Within DFT-LDA, HfN2Zr (#187) (remark: doubtful: it includes the strain energy of another functional's geometry) is found to have an energy of formation of -2.37 eV/atom.
AgAlCu (#216) was studied in DFT (PBEsol) (remark: without LO-TO splitting), where its top optical phonon equals 243 cm-1.
Si3Sn (#115) was studied in DFT (PBEsol), where its bulk modulus equals 76 GPa.
Within HSE06@PBE, antifluorite Na2Se (#225) ((001) in-plane biaxial strain of +1%) is found to have a calculated band gap of 2.87 eV.